Computed values

Calculations on an isolated Re adatom on clean m-HfO2(-111) (adsorption only, no surface reaction) with r2SCAN+rVV10 (remark: this method missed its lab check; rests on an intact structure that is metastable against reacting with the surface) yield a binding energy against the free atom (positive if bound) of 2.06 eV.
Calculations on an isolated Re adatom on the bare ZrN(100) surface (adsorption only, no surface reaction) with RPBE (remark: the same calculation in r2SCAN+rVV10 missed its lab check) yield a binding energy against the free atom (positive if bound) of 3.41 eV.
With r2SCAN+rVV10, we obtain for a single Ru adatom on fluorinated α-Al2O3(0001), with 15.3 bridging F per nm² (adsorption only, no surface reaction) (remark: this method missed its lab check) a binding energy against the free atom (positive if bound) of 0.17 eV.
Calculations on a Fe adatom on Ti(0001) (adsorption only, no surface reaction) with DFT-PBEsol (remark: the same calculation in r2SCAN+rVV10 missed its lab check; includes a change of the slab's own moment; the program warned about an electronic state; the slab's magnetism may be an artefact) yield a binding energy against the free atom (positive if bound) of 5.26 eV.
Calculations on a lone Nb adatom on Ti-terminated TiN(111) with nothing else adsorbed (adsorption only, no surface reaction) with DFT-PBEsol (remark: the same calculation in r2SCAN+rVV10 missed its lab check; includes a change of the slab's own moment; the program warned about an electronic state; the slab's magnetism may be an artefact) yield a binding energy against the free atom (positive if bound) of 5.91 eV.
Calculations on a single Zn adatom on Ag(111) (unreacted with the surface) with RPBE (remark: the same calculation in r2SCAN+rVV10 missed its lab check) yield a binding energy against the free atom (positive if bound) of 0.35 eV.
Calculations on a single Re adatom on clean Ge(100)-p(2×2) with buckled dimers (any adsorbate–surface reaction included) with rev-vdW-DF2 (remark: the same calculation in r2SCAN+rVV10 missed its lab check; an atom lies within the surface; it reacts with the surface, and a lower structure may well be missing) yield a binding energy against the free atom (positive if bound) of 6.63 eV.
Calculations on a single Mn adatom on monolayer 1T-HfS2 (unreacted with the surface) with HSE06+D3(BJ)//r2SCAN+rVV10 (remark: the same calculation in r2SCAN+rVV10 missed its lab check; the program warned about an electronic state) yield a binding energy against the free atom (positive if bound) of 1.95 eV.
With r2SCAN+rVV10, we obtain for a single Co adatom on the bare wurtzite ZnO(10-10) surface (adsorption only, no surface reaction) (remark: this method missed its lab check) a binding energy against the free atom (positive if bound) of 2.48 eV.
With DFT-PBEsol, we obtain for an isolated Rh adatom on clean m-ZrO2(-111) (adsorption only, no surface reaction) (remark: the same calculation in r2SCAN+rVV10 missed its lab check; rests on an intact structure that is metastable against reacting with the surface) a binding energy against the free atom (positive if bound) of 3.29 eV.
Calculations on a single Sb adatom on β-Si3N4(10-10) with 4.5 NH2 and 4.5 NH per nm² (adsorption only, no surface reaction) with HSE06+D3(BJ)//r2SCAN+rVV10 (remark: the same calculation in r2SCAN+rVV10 missed its lab check) yield a binding energy against the free atom (positive if bound) of 0.59 eV.
Calculations on Mg/θ-TaN(0001) (single adatom, clean Ta-terminated surface) (adsorption only, no surface reaction) with RPBE (remark: the same calculation in r2SCAN+rVV10 missed its lab check) yield a binding energy against the free atom (positive if bound) of 1.93 eV.
With RPBE, we obtain for a Bi adatom on Al(111) (adsorption only, no surface reaction) (remark: the same calculation in r2SCAN+rVV10 missed its lab check) a binding energy against the free atom (positive if bound) of 2.52 eV.
With DFT-PBEsol, we obtain for a single Fe adatom on a free monolayer of MoS2, with one top S in 16 missing (adsorption only, no surface reaction) (remark: the same calculation in r2SCAN+rVV10 missed its lab check) a binding energy against the free atom (positive if bound) of 4.22 eV.
Calculations on a single Ta adatom on bare NiAl(110) (unreacted with the surface) with RPBE (remark: the same calculation in r2SCAN+rVV10 missed its lab check) yield a binding energy against the free atom (positive if bound) of 4.54 eV.
Calculations on a Bi adatom on Ir(111) (adsorption only, no surface reaction) with r2SCAN+rVV10 (remark: this method missed its lab check) yield a binding energy against the free atom (positive if bound) of 4.39 eV.